Computed values

| Compound | Symmetry | Theory | Remark | Magnetization M [μ_B/atom] |
|---|---|---|---|---|
| IrB3S3 | Cmc21 | PBEsol | - | 0.0 |
| GdLaBr6 | R3 | r2SCAN+rVV10 | the magnetic order is undecided | 0.9 |
| Ni10USi2 | P4/nmm | r2SCAN | - | 0.0 |
| filled skutterudite Pt4NdGe12 | - | r2SCAN | 4f moments left out | 0.0 |